Within HSE06, B replacing S (B_S) in cubic Zn4SeS3 [P-43m] (chemically ordered alloy) (remark: this charge state isn't settled) is found to have a distance between B and its nearest neighbor S in the +5 charge state of 1.82 angstrom, a displacement of B from the lattice site in charge state +5 of 2.84 angstrom, a distance between B and its nearest neighbor S in the +3 charge state of 1.84 angstrom, a displacement of B from the lattice site in charge state +3 of 2.37 angstrom, a distance between B and its nearest neighbor Zn in the 0 charge state of 2.16 angstrom and a displacement of B from the lattice site in charge state 0 of 0.09 angstrom.